tetragonal Si₇C [I4̄2m, #121], neutral silicon vacancy (site 1 of 3), 32-atom cell, Si-rich by r2SCAN meta-GGA => E_form 3.62 eV
tetragonal Na₂SrCoO₄ [I4̄, #82], (100) surface, 8.5 Å film by HSE06 hybrid DFT => net magnetic moment μ 0.38 μ_B/atom
trigonal Mg₇Zn [P3m1, #156], neutral zinc vacancy, 72-atom cell by DFT (PBEsol) => near-Fermi-level density of states (DOS, window half-width ≈ 0.4 eV) 0.367 states/eV per atom
cubic MnCo₂Zn [Fm3̄m, #225] by r2SCAN meta-GGA => calculated energy band gap 0.00 eV
potassium cuprate(III), film, in (100) orientation,, about 9 Å thick, with Rb for the outermost K by HISS => calculated minimum direct energy gap 3.697 eV
orthorhombic TiTaMo₂ [Cmcm, #63], (001) surface, 9.0 Å film by HSE12 => work function φ 4.78 eV
rhombohedral Cd₈SeTe₇ [R3m, #160] by HSE06 hybrid DFT => calculated maximum gap around the Fermi energy 1.262 eV, calculated electronic gap between occupied and empty levels 1.262 eV
Sc₂NiAl, film, in (110) orientation,, about 9 Å thick, with Mg for the outermost Al by r2SCAN meta-GGA => work function φ 3.97 eV
HfSnS₄, sulfur-site phosphorus (next to 1 Hf and 2 Sn) in a sheet, 12.5% P by GW (G0W0 from r2SCAN) => calculated maximum gap around the Fermi energy 1.840 eV, calculated electronic gap between occupied and empty levels 1.840 eV
V5B2C [I4/mcm], Ti substituting for V (8-fold site), 5% Ti by r2SCAN meta-GGA => a-axis length 5.566 Å, cell parameter along the c axis 10.24 Å, mean dopant-site bond length (CN = 8) 2.389 Å, ΔV_atom/V_atom 0.903 %
orthorhombic Sr₃RuO₅ [Immm, #71] by DFT (PBEsol) => near-Fermi-level density of states (DOS, window half-width ≈ 0.4 eV) 0.380 states/eV per atom, DOS spin polarization near EF -11.10 %, max. atomic spin moment ms 0.309 μ_B
trigonal RuRh [P3̄m1, #164], (101̄1) surface, 9.0 Å film by DFT (PBEsol) => surface energy per unit area 3.38 J/m^2
orthorhombic barium orthostannate [Ama2, #40] by SevenNet-0 (machine-learned potential) => elastic-constant Debye temperature TD 238.2 K
cubic MgRuRhSi [F4̄3m, #216], (110) surface, 6.3 Å film by AM05 => work function φ 4.05 eV
orthorhombic LaCo₅P₃ [Cmcm, #63], phosphorus-site chlorine (6-fold site), 1 in 12 by PET-OMAD-S (machine-learned potential) => ΔE_sub 2.60 eV
rhombohedral V₃N₂ [R3̄c, #167] by OFR2 (remark: doubtful: it includes the strain energy of another functional's geometry) => E_f -1.21 eV/atom